Simulation summary

[r²SCAN] PdPtAg (001) (space group Imm2): surface energy = 1.37 J/m2
[GGA-PBE] Nb3S4 (space group P63/m): magnetic moment = 0.00 μB/atom
[vdW-DF-cx] BaGeCl4 (space group C2/c): theoretical band gap = 3.40 eV
[r²SCAN] AcNiAl (11-20) (space group P-62m), spin-paired calculation: surface energy = 0.98 J/m2
[r²SCAN] Na7Lu8AuS16 (space group P2): magnetic moment = 0.00 μB/atom
[r²SCAN] La3Ir2Cu2Zn4 (space group Immm), (011) surface: adsorption energy of whole CH4 in r2SCAN = -0.18 eV
[r²SCAN] NaHf2RuAu2 (space group P4/mmm): formation energy = -0.52 eV/atom
[HSE] Lu2ScGa5O12 (space group I41/acd): theoretical band gap = 5.29 eV
[PySCF (PBE-D3)] AsH3 at a Ge dimer site on −2%-strained Si(100): binding energy of the intact molecule = 0.661 eV, barrier to moving the hydrogen = 0.404 eV, binding energy of the split molecule = 2.10 eV, energy released on splitting = 1.44 eV
[r2SCAN+D4] Zn2SbI (space group I-42d): density = 5.16 g/cm³, energy above competing phases = 31 meV/atom
[our DFT code (PBEsol)] Si: silicon with 1 B and 2 O added, and 2 Si removed, in charge state −1, structure 2c0283: energy from the start = -0.76 eV
[r2SCAN+rVV10] Li2SnPoO6 (space group Pnn2): volume = 11.5 Å³/atom